r2SCAN ΔSCF run on amorphous Ga-Zn-O with Ga:Zn = 1:1, Zn atom (neighbours O at 1.97, 2.03 and 2.14 Å; H at 1.55 Å; nearest metal Ga at 2.90 Å; 1.55 Å from the defect) at interstitial H (charge -1; as H on metal; nearest metals Zn at 1.6 Å, Zn at 2.2 Å, Zn at 2.4 Å, Zn at 2.8 Å and Ga at 2.8 Å) (remark: not checked against measurements; a learned potential made the glass; usually not the lowest form at this charge; includes a lasting rearrangement of the glass; without the cell's charged background, about 0.2 eV higher per unit of positive charge) finished: ΔE_B(Zn 2p) with respect to the pristine-film Zn average = 0.37 eV
optB86b-vdW on r2SCAN geometries run on RuSi (Pm-3m), tin-for-ruthenium substitution (Sn_Ru), rich limits set by the pure elements or spontaneous vacancies, ignoring other compounds (remark: not checked against measurements; may not be converged with the cell's size) finished: Sn impurity formation energy in the Ru-rich limit, referenced to bulk Sn = 5.20 eV, Sn impurity formation energy in the Si-rich limit, referenced to bulk Sn = 4.60 eV
HSE06 hybrid DFT run on diamond cubic Si (Fd-3m), As on Si's site next to As on Si's site, net spin 0 μB at charge +2 and 1 μB at charge +1 (remark: the pair isn't bound at some charges; such energies were too low in their lab check) finished: vertical emission energy for radiative electron capture at charge state +2 = 0.42 eV, vertical absorption energy for exciting an electron from the defect at charge +1 to the conduction band = 0.80 eV, E_em for hole capture at q = +1 (vertical, if radiative) = 0.33 eV, vertical valence-band-to-defect transition energy, initial charge +2 = 0.72 eV
RPBE run on Si substituting for Cu at the Σ5 (210)[001] symmetric tilt grain boundary in fcc Cu, one Si atom per 0.14 nm² of boundary, pulled along its normal at 0 K with the lateral lattice held, 30-site bicrystal 3.6 Å across at its narrowest with boundaries 12 Å apart, strain counted from the clean bicrystal's length, tension positive finished: normal stress σ_n (ε = 0%) = 1.7 GPa, normal stress σ_n (ε = 3%) = 5.9 GPa, normal stress σ_n (ε = 6%) = 9.3 GPa